Calculated properties

## F5 Fr1 Ni1 Pd1 (#74)
r2SCAN+U shifted to the HSE06 gap results
lowest photon energy with direct absorption coefficient α$_{dir}$ ≥ 1 μm⁻¹: 4.11 eV
calculated excess of the optical onset over the energy gap: 0.97 eV
lowest photon energy with direct absorption coefficient α$_{dir}$ ≥ 10 μm⁻¹: 5.38 eV
α$_{direct}$ at λ = 589 nm: 0.00 per μm
photovoltaic efficiency limit of a 0.5 μm film from direct optical transitions: 1.1 %